formula, space group, theory, nearest neighbours (Pd–Ge) [Å], nearest neighbours (Mn–Pd) [Å], nearest neighbours (Ca–Pd) [Å]
Ca2MnPd4Ge3, P-4m2, r2SCAN, 2.44, 2.57, 3.22